When the reaction O-H* + O-B(NMe2)2* → (O)2B(NMe2)* + HNMe2 (later ligand exchange; following O-H* + B(NMe2)3 → O-B(NMe2)2* + HNMe2; the grafted B is bonded to one O of the surface) on OH-covered a-SiO2 with 4.1 OH sites per nm² (slab area 1.45 nm² per cell) is calculated with r2SCAN+rVV10 (remark: one patch of a glass that a learned potential made), the H-N distance at the transition state (a bond that the reaction forms) is 1.05 Å, the B-O distance at the transition state (a bond that the reaction forms) is 2.37 Å, the O-H distance at the transition state (a bond that the reaction breaks) is 1.73 Å and the B-N distance at the transition state (a bond that the reaction breaks) is 1.57 Å.